Computed values

MgCdTe2 in Pmmm, 3 + 3 superlattice by DFT-PBEsol => reflectivity at 589 nm 39.73 %, index of refraction n for 589 nm light 4.260, k at 589 nm 0.777, index of refraction n for 193 nm light 1.194, k at 193 nm 2.409
rutile (titanium(IV) oxide) by HSE06+BSE => reflectivity at 589 nm 21.67 %, index of refraction n for 589 nm light 2.742; vs experimental value: refractive index 2.9 (rutile, larger of the two principal indices)
MnPtSe₂S₂ in Cm, no. 8, 1/1 superlattice by rMGGAC => reflectivity at 589 nm 40.52 %, index of refraction n for 589 nm light 3.651, k at 589 nm 1.710, index of refraction n for 193 nm light 1.382, k at 193 nm 1.131
LaYAl₂O₆ in P4/mmm, no. 123, 1/1 superlattice by evGW0@r2SCAN => reflectivity at 589 nm 10.94 %, index of refraction n for 589 nm light 1.988, k at 589 nm 0.000
CrMoAs₄ in P3̄m1, no. 164, 2/2 superlattice by DFT-r2SCAN => reflectivity at 589 nm 46.95 %, index of refraction n for 589 nm light 4.420, k at 589 nm 1.988, index of refraction n for 193 nm light 1.351, k at 193 nm 2.463
Nb₂SiC in P6₃/mmc, no. 194 by DFT-r2SCAN => reflectivity at 589 nm 60.79 %, index of refraction n for 589 nm light 3.562, index of refraction n for 193 nm light 2.176, k at 193 nm 2.555
ZrPdPtSi₂ in I4̄m2, no. 119 by DFT (LDA) => reflectivity at 589 nm 51.24 %, index of refraction n for 589 nm light 2.994, k at 589 nm 2.934, index of refraction n for 193 nm light 1.710, k at 193 nm 2.225
Zn₂C in Fm3̄m, no. 225 by TM => reflectivity at 589 nm 41.21 %, index of refraction n for 589 nm light 4.032, k at 589 nm 1.454, index of refraction n for 193 nm light 1.838, k at 193 nm 3.010
Hf2Sn in I4/mcm by DFT-PBEsol => reflectivity at 589 nm 45.89 %, index of refraction n for 589 nm light 3.506, index of refraction n for 193 nm light 1.951, k at 193 nm 2.880
Ta₂Pd in P4/nmm, no. 129 by DFT-PBEsol => reflectivity at 589 nm 58.29 %, k at 589 nm 3.661, index of refraction n for 193 nm light 1.322
cubic perovskite strontium metasilicate by HSE06+BSE => reflectivity at 589 nm 10.82 %, index of refraction n for 589 nm light 1.980; vs experimental value: SrSiO3 (monoclinic): refractive index 1.599 (at 589 nm, smaller of two listed indices)
Ag5Pd5Sn2 in Pmmm, 1 + 1 superlattice by DFT-r2SCAN (remark: doubtful: two programs disagree under PBEsol) => reflectivity at 589 nm 66.52 %, k at 589 nm 3.763, index of refraction n for 193 nm light 1.320
Ta₃Ga in Cmcm, no. 63 by DFT-r2SCAN => reflectivity at 589 nm 56.37 %, index of refraction n for 589 nm light 3.611, index of refraction n for 193 nm light 1.828
Hg3ZnSeSTe2 in P3m1, 1 + 1 superlattice by TASK => reflectivity at 589 nm 25.49 %, index of refraction n for 589 nm light 2.961, k at 589 nm 0.456, index of refraction n for 193 nm light 2.207, k at 193 nm 0.995
V₂Ru₄ZnSi in P4/mmm, no. 123, 1/1 superlattice by DFT-r2SCAN => reflectivity at 589 nm 64.14 %, index of refraction n for 193 nm light 1.281, k at 193 nm 2.329
XA-type Fe₂CoSi by LAK => reflectivity at 589 nm 58.38 %, index of refraction n for 589 nm light 4.170, k at 589 nm 3.654, index of refraction n for 193 nm light 2.118, k at 193 nm 1.661
UNi₄Sn in F4̄3m, no. 216 by DFT-PBEsol => reflectivity at 589 nm 58.48 %, index of refraction n for 589 nm light 4.184, k at 589 nm 3.665, index of refraction n for 193 nm light 1.218, k at 193 nm 2.299
BaCaAg₄ in Pmma, no. 51, 2/2 superlattice by DFT-r2SCAN => reflectivity at 589 nm 64.65 %, index of refraction n for 589 nm light 1.587, k at 589 nm 3.356, index of refraction n for 193 nm light 0.992, k at 193 nm 1.423
molybdenum diarsenide in P6₃/mmc, no. 194 by TASK => reflectivity at 589 nm 43.25 %, index of refraction n for 589 nm light 4.338, k at 589 nm 1.442, index of refraction n for 193 nm light 1.596, k at 193 nm 2.807
Ru₂Ni₄Al₂C in P4/mmm, no. 123 by SCAN+rVV10 => reflectivity at 589 nm 57.20 %, index of refraction n for 589 nm light 2.821, k at 589 nm 3.430, index of refraction n for 193 nm light 2.022, k at 193 nm 1.726
Mg₂TiVIr₂Zn₂ in P4̄m2, no. 115, 1/1 superlattice by DFT-PBEsol => reflectivity at 589 nm 58.52 %, index of refraction n for 589 nm light 3.000, k at 589 nm 3.595, index of refraction n for 193 nm light 1.340, k at 193 nm 2.032
MnPtS4 in C2/m by rev-vdW-DF2 => reflectivity at 589 nm 47.84 %, index of refraction n for 589 nm light 3.893, k at 589 nm 2.431, index of refraction n for 193 nm light 1.573, k at 193 nm 1.330
Sr₂MnZnO₂SeS in P3m1, no. 156, 1/1 superlattice by DFT-PBEsol => reflectivity at 589 nm 19.61 %, index of refraction n for 589 nm light 2.586, k at 589 nm 0.088, index of refraction n for 193 nm light 2.248, k at 193 nm 1.524
Cr₂CN in P6̄m2, no. 187, 1/1 superlattice by LAK => reflectivity at 589 nm 60.87 %, index of refraction n for 589 nm light 3.769, k at 589 nm 3.973, index of refraction n for 193 nm light 2.341, k at 193 nm 2.260